[PBE+D3] Ag3Zn3Ge2 (silver zinc germanide) (space group #25), +0.8% isotropic strain within the (001) plane: density of states within about 0.2 eV of the Fermi level = 0.336 states/eV per atom
[r2SCAN meta-GGA] Pd4GeTi (space group #187), in the unit cell of Pd4GeSn: density of states within about 0.2 eV of the Fermi level = 0.722 states/eV per atom
[DFT-LDA] Ga2AlNSb2 (space group I-4m2), +2% biaxial strain in the (110) plane: density of states within about 0.2 eV of the Fermi level = 0.358 states/eV per atom
[PBE+D3(BJ)] HfSnSe4 (hafnium tin selenide) (space group #10), in the unit cell of HfPtSe4: density of states within about 0.2 eV of the Fermi level = 0.125 states/eV per atom
[DFT (PBE)] NbSiCSn (space group P3m1): density of states within about 0.2 eV of the Fermi level = 0.837 states/eV per atom
[r2SCAN meta-GGA] CaPd2As2 (space group I4/mmm), on the lattice of BaPd2As2: density of states within about 0.2 eV of the Fermi level = 0.420 states/eV per atom
[DFT (PBEsol)] ZrVTe8 (zirconium vanadium telluride) (space group #89), uniaxial strain ε = +1% along [110]: density of states within about 0.2 eV of the Fermi level = 0.391 states/eV per atom, spin polarisation near the Fermi level = 17.62 %, largest spin moment on one atom = 0.609 μB, energy relative to the unstrained cell = 0.721 meV/atom, uniaxial stress, positive in tension = 0.700 GPa
[WC] intermetallic RuNi2Ga (space group #225): density of states within about 0.2 eV of the Fermi level = 1.462 states/eV per atom, mean Fermi velocity = 1.561 10⁵ m/s, spin polarisation near the Fermi level = -43.43 %, largest spin moment on one atom = 0.628 μB
[DFT-LDA] intermetallic Li2IrIn (space group #216), under 5 GPa: density of states within about 0.2 eV of the Fermi level = 0.292 states/eV per atom, mean Fermi velocity = 8.433 10⁵ m/s
[r2SCAN meta-GGA] iridium (space group #229): density of states within about 0.2 eV of the Fermi level = 1.089 states/eV per atom, mean Fermi velocity = 5.721 10⁵ m/s, spin polarisation near the Fermi level = -25.79 %, largest spin moment on one atom = 0.781 μB, energy relative to the fcc structure = 622.3 meV/atom
[DFT (PBEsol)] WCu (space group Cmmm), on the lattice of WAg: density of states within about 0.2 eV of the Fermi level = 0.719 states/eV per atom, mean Fermi velocity = 5.306 10⁵ m/s
[r2SCAN meta-GGA] IrSn4 (space group Ccce) (remark: doubtful): density of states within about 0.2 eV of the Fermi level = 0.375 states/eV per atom
[DFT (PBEsol)] cubic zirconium carbide: density of states within about 0.2 eV of the Fermi level = 0.153 states/eV per atom, mean Fermi velocity = 5.575 10⁵ m/s, shear modulus (Hill average) = 169.9 GPa, Young's modulus (Hill average) = 411.3 GPa, elastic constant C11 = 497.7 GPa, elastic constant C12 = 106.1 GPa; vs lab value: shear modulus = 172 GPa (single crystal, 298 K, carbon-deficient, C/Zr 0.94-0.89), Young's modulus = 400 GPa (ceramic, typical value), C11 = 472 GPa (rock salt, single crystal), C12 = 98.7 GPa (rock salt, single crystal)
[DFT (PBEsol)] intermetallic Mg5LaY4 (space group #123), [100] axis strained by -1.5%, remaining dimensions unchanged: density of states within about 0.2 eV of the Fermi level = 1.201 states/eV per atom
[DFT (PBEsol)] hcp zirconium: density of states within about 0.2 eV of the Fermi level = 1.012 states/eV per atom, energy relative to the bcc structure = -63.80 meV/atom
[DFT (PBE)] TaIrSi2 (tantalum iridium silicide) (space group #31), +3% (001) biaxial strain, out-of-plane dimension fixed: density of states within about 0.2 eV of the Fermi level = 0.453 states/eV per atom, energy relative to the unstrained cell = 34.16 meV/atom, mean in-plane stress, positive in tension = 11.63 GPa